DFT results

Within DFT-r2SCAN, Ba3MoS6 (P63/mmc) is found to have a net magnetic moment μ of 0.0 μB per atom. Within r2SCAN+U, CrSbO4 (Pna21) is found to have a net magnetic moment μ of 0.0 μB per atom. NiSc3O6 (R-3) was studied in DFT-HSE06 (remark: the magnetic order is undecided), where its net magnetic moment μ equals 0.0 μB per atom. TaV₃Al₁₂ (P4₂/mnm) was studied in DFT-r2SCAN, where its net magnetic moment μ equals 0.0 μB per atom. NiB₈ (Pm) was studied in DFT-r2SCAN, where its net magnetic moment μ equals 0.0 μB per atom. InSiPS₂ (C222₁) was studied in r2SCAN+rVV10, where its net magnetic moment μ equals 0.0 μB per atom. AuRuO2 (Imm2) was studied in DFT-r2SCAN, where its net magnetic moment μ equals 0.0 μB per atom. Within DFT-HSE06, NaLi₃Ga₄Te₈ (P4̄) is found to have a net magnetic moment μ of 0.0 μB per atom. Ti2MoFe6 (P63/mmc) was studied in DFT-r2SCAN, where its net magnetic moment μ equals 1.4 μB per atom. CuHfVO₅ (Cmc2₁) was studied in DFT-r2SCAN, where its net magnetic moment μ equals 0.0 μB per atom. Mg₂Zn₂SiN₄ (Pca2₁) was studied in DFT-r2SCAN, where its net magnetic moment μ equals 0.0 μB per atom. Within DFT-r2SCAN, K₂CuMn₂(SH)S₃ (Pmc2₁) is found to have a net magnetic moment μ of 0.0 μB per atom. ZnScO₂ (R3̄m) was studied in DFT-r2SCAN, where its net magnetic moment μ equals 0.0 μB per atom. Within DFT-r2SCAN, VMnC (P2₁2₁2) is found to have a net magnetic moment μ of 0.6 μB per atom. Within HSEsol, Sr21Bi8Br18 (Fm-3m) is found to have a net magnetic moment μ of 0.0 μB per atom. anti-Ruddlesden-Popper Ca₄Sb₂O (I4/mmm) was studied in DFT-r2SCAN, where its net magnetic moment μ equals 0.0 μB per atom. Mg₂MnNi₄Sn (I4/mmm) was studied in DFT-r2SCAN, where its net magnetic moment μ equals 0.7 μB per atom. Cu₄FeAl₃O₈ (R3̄m) was studied in r2SCAN+U, where its net magnetic moment μ equals 0.0 μB per atom. Ra₄AcThMo₂O₁₂ (Pm) was studied in DFT-HSE06, where its net magnetic moment μ equals 0.0 μB per atom. Within DFT-r2SCAN, rubidium polyphosphate (P2₁/c) is found to have a net magnetic moment μ of 0.0 μB per atom. Within DFT-r2SCAN, CrFeAl (P4/nmm) is found to have a net magnetic moment μ of 0.0 μB per atom. Within DFT-r2SCAN, CaVO₃F (P6̄2c) is found to have a net magnetic moment μ of 0.0 μB per atom. Within r2SCAN+U+rVV10, CrWF₇ (P1̄) is found to have a net magnetic moment μ of 0.0 μB per atom. CaLa₃NiPd₁₁ (Fmm2) was studied in DFT-r2SCAN, where its net magnetic moment μ equals 0.0 μB per atom. ScIn₅S₄ (P6₃/mmc) was studied in r2SCAN+rVV10, where its net magnetic moment μ equals 0.0 μB per atom. MoMn2C (C2221) was studied in DFT-r2SCAN, where its net magnetic moment μ equals 1.3 μB per atom. silicon(II) oxide (Cmcm) was studied in r2SCAN+rVV10, where its net magnetic moment μ equals 0.0 μB per atom. Mn₂CoAl₂Ge (P4/mmm) was studied in DFT-r2SCAN, where its net magnetic moment μ equals 0.0 μB per atom. Within r2SCAN+U, Na15Co7O(CO3)14 (P-1) (remark: the magnetic order is undecided) is found to have a net magnetic moment μ of 0.0 μB per atom. In2GeO2 (Cmcm) was studied in DFT-r2SCAN, where its net magnetic moment μ equals 0.0 μB per atom. Within DFT-r2SCAN, SrCd₂O₃ (P3̄m1) is found to have a net magnetic moment μ of 0.0 μB per atom. Y₄O₅ (C2/m) was studied in DFT-r2SCAN, where its net magnetic moment μ equals 0.0 μB per atom.